We ran TPSS on niobium ruthenium iridium oxide (Nb2RuIrO8) (Imm2, No. 44) (+0.5% biaxial strain in the (001) plane) and found that its density of electronic states g(E) within roughly 0.4 eV on either side of the Fermi level is 0.246 states/eV per atom, its spin polarisation of the electronic states near the Fermi level is -29.86 % and its largest local spin magnetic moment μ_spin is 0.633 μB.